Crystal  Space group  Theory  Theoretical bandgap [eV]
Mn$_{2}$Fe$_{2}$Rh$_{4}$B  No. 123  r2SCAN  0.00